First-principles data

| Formula | Space group | Method | Elastic shear modulus [GPa] | Young modulus [GPa] |
|---|---|---|---|---|
| triclinic AgMnF₆ | P1̄ | r2SCAN+U | 18 | 45 |
| hexagonal Sc₃Ni₂Zn₃ | P6̄2m | r2SCAN meta-GGA | 32 | 86 |
| tetragonal HfV₂H₄ | I4₁/a | DFT (PBEsol) | 71 | 189 |
| orthorhombic MgFeTi₄O₁₀ | Amm2 | r2SCAN+U | 72 | 191 |
| orthorhombic RbSc₂F₇ | Cmmm | r2SCAN+rVV10 | 44 | 113 |
| hexagonal La₃RuIn | P6₃/mmc | DFT (PBEsol) | 26 | 66 |
| MnP-type FeP | Pnma | r2SCAN meta-GGA | 146 | 340 |
| Ag3V4O12 | C2 | r2SCAN+U | 15 | 42 |
| pyrophyllite dehydroxylate (Al₂Si₄O₁₁) | - | r2SCAN+rVV10 | 38 | 93 |
| orthorhombic LiSrAs | Pnma | r2SCAN meta-GGA | 29 | 71 |
| ThCr2Si2-type SrCo2Si2 | I4/mmm | r2SCAN meta-GGA | 68 | 160 |
| tetragonal Ca₄Sb₂Te | I4̄2d | r2SCAN+rVV10 | 27 | 66 |
| monoclinic Tl₃S₂ | P2₁/m | r2SCAN+rVV10 | 7 | 20 |
| triclinic CaCu₂V₂O₈ | P1̄ | r2SCAN+U | 34 | 88 |
| MgMoO4 | P-1 | r2SCAN meta-GGA | 46 | 123 |
| LiMnAsO4 | Pnma | r2SCAN+U | 41 | 106 |
| orthorhombic MgCd₂S₃ | Cmc2₁ | r2SCAN meta-GGA | 18 | 49 |
| orthorhombic Sr₃Ni₇N₄ | Immm | r2SCAN meta-GGA | 42 | 111 |
| tetragonal BaAl₄ | I4/mmm | DFT (PBEsol) | 36 | 88 |
| orthorhombic gallium(III) arsenate (GaAsO₄) | C222₁ | r2SCAN meta-GGA | 21 | 46 |
| monoclinic Sb₂TeSe₂ | C2/m | r2SCAN meta-GGA | 12 | 29 |
| cubic RhSbS | P2₁3 | r2SCAN+rVV10 | 83 | 207 |
| cubic ScIn₇ | Fm3̄m | r2SCAN meta-GGA | 7 | 20 |
| YPdGa | Pnma | r2SCAN meta-GGA | 28 | 77 |